Calculated properties

compound	symmetry	theory	remark	alloy formation enthalpy from the P-3m1 parent compounds BaLaAu2Sn2 and SrLaAu2Sn2 [meV per atom]
Sn4Au4La2SrBa	C2/m, no. 12	PBEsol	doubtful: the cell and its end members may not have kept one structure	3.989